First-principles data

Cs2KNpF6 (space group R-3m) by r2SCAN shifted to the HSE06 gap => n(0) 1.50, clamped-ion dielectric permittivity ε(∞) 2.26, 589 nm refractive index 1.52, optical birefringence (λ → ∞) 0.019, Δn at 589 nm 0.023, E_onset (direct absorption, α = 1/μm) 4.05 eV
hexagonal Sn3Mg (space group P6_3/mmc, no. 194), recoil-free γ-ray resonance absorption by tin-119 by r²SCAN => Sn Mössbauer shift δ (w.r.t. CaSnO3 or SnO2) 2.76 mm/s, Sn Mössbauer ΔEQ 0.30 mm/s, Vzz(Sn) -3.57 ×10²¹ V/m², Sn-site field-gradient asymmetry parameter 0.29